With PBE0-D3(BJ), we obtain for gaseous TeCl(NiPr2) an interatomic distance between the central tellurium atom and the chlorine atom of the ligand of 2.395 Å, an interatomic distance between the central tellurium atom and the nitrogen atom of the ligand of 1.955 Å, an intrinsic atomic orbital (IAO) charge of the central Te atom of 0.58 e and a net Bader charge on the Te center of 0.89 e.